First-principles data

crystal  theory  remark  new Ru–Si bond length in the first product [Å]  Mayer bond order of the first product's new ruthenium–silicon bond  Hirshfeld charge q(Ru) in the first product [e]
silylation channel of the gas-phase RuOF4 + SiH2Cl2 reaction leading to RuO(SiHCl2)F3 + HF  ωB97X-D3(BJ)  a species has a lower, rearranged form  2.41  0.79  0.75